## bare (0001) surface of α-Al₂O₃, N atom (bonded to 2 N, and to Al of the surface) of intact adsorbed benzotriazole, adsorbate coverage of 0.73 per nm²
r2SCAN+rVV10 results
shortest N–N bond: 1.30 Å
N-N bond length (max): 1.35 Å
r(N_ads–Al_surf): 1.97 Å
height relative to the topmost heavy atom of the surface before adsorption: 2.2 Å